{"compound": "Mg2Pt3Si", "space_group": "R-3m, #166", "system": "neutral Pt antisite on the Mg site, 24-atom cell, from the pure elements", "method": "DFT (LDA)", "remark": "doubtful: it includes the strain energy of another functional's geometry", "ΔEf [eV]": 1.57}
{"compound": "CoAu2Zn5", "space_group": "I4/mmm, #139", "method": "DFT (LDA)", "DOS near EF (about ±0.2 eV) [states/eV per atom]": 0.372}
{"compound": "Ru4RhAl5 (101)", "space_group": "P4/mmm, #123", "system": "8.7 Å film", "method": "DFT (LDA)", "WF [eV]": 4.28}
{"compound": "TiIrZn2", "space_group": "P21/m", "system": "(100) surface, 9.9 Å film", "method": "DFT-r2SCAN", "E_surf [J m⁻²]": 1.43}
{"compound": "Mo5Ir4Ni (110)", "space_group": "P4/mmm, #123", "system": "7.7 Å film", "method": "DFT-PBEsol", "WF [eV]": 4.72}
{"compound": "AlB2-type MnB2", "system": "As dopant on a Mn site, 1 in 8", "method": "DFT-PBEsol", "remark": "not the ground state; doubtful: it relaxed to a cell whose proportions differ from the given one's by over 8%", "DOS near EF (about ±0.4 eV) [states/eV per atom]": 0.397, "degree of spin polarisation around EF [%]": 3.52, "net spin magnetisation per cell [μB]": 12.88, "maximum site-projected spin moment [μB]": 2.284}
{"compound": "MoNi2", "space_group": "P6/mmm", "system": "Fe substituting for Ni, 1 in 24", "method": "DFT-PBEsol", "length of lattice vector a [Å]": 4.055, "c [Å]": 2.506, "⟨dNN⟩ (dopant site, 11-fold coordination) [Å]": 2.555, "relative change in volume per atom [%]": 0.368}
{"compound": "CaTi2O4", "space_group": "Cmcm", "system": "Fe substituting for Ca, 1 in 6", "method": "DFT-r2SCAN", "length of lattice vector a [Å]": 3.078, "cell parameter along the b axis [Å]": 9.693, "c [Å]": 9.964, "⟨dNN⟩ (dopant site, 6-fold coordination) [Å]": 2.279, "relative change in volume per atom [%]": -0.591}
{"compound": "Mg5Sc3", "space_group": "Cmmm, #65", "system": "Lu dopant on a Sc site (14-fold site), 1 in 12", "method": "DFT (LDA)", "remark": "doubtful: it includes the strain energy of another functional's geometry", "substitution energy [eV]": 0.08}
{"compound": "Nb5Ge", "space_group": "Cmmm", "system": "(010) surface, 13.5 Å film", "method": "vdW-DF3-opt1", "DOS near EF (about ±0.2 eV) [states/eV per atom]": 1.142}
{"compound": "ordered Ge0.8Si0.2", "space_group": "I41/amd, #141", "system": "neutral vacancy on the Ge sublattice (next to 4 Ge), 50-atom cell, Si-rich", "method": "DFT (LDA)", "remark": "doubtful: it includes the strain energy of another functional's geometry", "ΔEf [eV]": 2.79}
{"compound": "BeZn3S4", "space_group": "P-43m, #215", "method": "DFT-r2SCAN", "atomic volume [Å³ per atom]": 18.1}